First-principles data

At the PBEsol ΔSCF on r2SCAN geometries level, the vacancy-Si pair (V_B–Si_B) in cubic AsB (charge -2, atom: As with 3 B at 2.07 Å, 2.0 Å from the defect) (remark: such values missed their lab check; one k-point can split like atoms by about 0.3 eV) shows an EB(As 3d) − EB(As 3d, perfect crystal) of -2.04 eV.
At the HSE06 ΔSCF level, an As atom (bonded to 2 Ga at 2.43 to 2.48 Å and 1 Al at 2.65 Å; 0.0 Å from the defect's centre; 0.5 Å into the GaAs from the interface) at an As dangling bond (backed by two Ga) (charge -1; 0.5 Å into the GaAs from the interface) in a stack of Al2O3/As-terminated GaAs(001) (remark: atoms' shifts narrowly missed their lab check; one small model of the interface) shows a defect-induced shift in the As 3d binding energy of the same atom of -1.22 eV.
At the HSE06 ΔSCF on r2SCAN geometries level, the Zn-N pair (Zn_Ga–N_As) in AsGa (charge -1, atom: As with 3 Ga at 2.43 to 2.46 Å and 1 Zn at 2.51 Å, 2.5 Å from the defect) (remark: such values missed their lab check; one k-point can split like atoms by about 0.3 eV) shows an EB(As 3d) − EB(As 3d, perfect crystal) of -0.54 eV.